[r2SCAN] SrFe3Si2 (space group P6_3/mmc): ΔE_f = -0.30 eV atom⁻¹
[HSE06] Tl3CrU3S8 (space group R-3m): calculated E_gap = 0.00 eV
[r2SCAN] LiCuZrSeS2 (space group Cmcm): calculated E_gap = 0.45 eV
[r2SCAN+rVV10] CH3N2ORb (space group Pbca): nearest-neighbour N–H distance = 1.02 angstrom, nearest-neighbour C–O distance = 1.29 angstrom, nearest-neighbour Rb–O distance = 2.88 angstrom
[r2SCAN] Ba3HfRu2O9 (space group P6_3/mmc): DOS at E_F = 0.14 per eV per atom
[r2SCAN+rVV10 shifted to the HSE06 gap] RbKCaCl4 (space group I4mm): absorption threshold for vertical transitions at α = 1 μm⁻¹ = 6.37 eV, calculated absorption threshold measured from the band-gap energy = 0.16 eV, absorption threshold for vertical transitions at α = 10 μm⁻¹ = 7.19 eV, optical absorption coefficient for vertical transitions at a wavelength of 589 nm = 0.00 per μm, ideal solar conversion efficiency of a 0.5 micron thick PV cell without phonon-assisted absorption = 0.0 %
[r2SCAN] La2Cu15Zn2 (space group R-3m): ΔE_f = -0.10 eV atom⁻¹
[r2SCAN+rVV10] Tl5OCl2F (space group Cmc21): chlorine 3p occupation number per atom = 5.4, occupied Cl 3p band centre relative to the VBM = -2.70 eV, fluorine 2p occupation number per atom = 5.6, occupied F 2p band centre relative to the VBM = -4.31 eV
[r2SCAN] Ti2MnPt9 (space group P4/mmm): ΔE_f = -0.81 eV atom⁻¹
[r2SCAN] LaMn2Ni3 (space group P6/mmm): ΔE_f = -0.24 eV atom⁻¹
[r2SCAN] TiMoSn4 (space group I4/mcm): imaginary part of the interband dielectric function at 3 eV = 20, imaginary part of the interband dielectric function at 5 eV = 13
[r2SCAN] UCoGa (space group P-62m): R(450 nm) = 55 %, R(550 nm) = 57 %, R(633 nm) = 59 %, R(650 nm) = 59 %